Simulation summary

crystal & case & theory & remark & free surface segregation energy E_seg (bulk Cu substitutional reference, most stable site on either fracture surface, exothermic negative) [eV] \\
\hline
aluminum at the Σ27 (115)[1-10] symmetric tilt boundary in face-centered cubic copper & 1 solute atom per 1.00 nm² & DFT-r2SCAN & not checked against measurements & -0.18 \\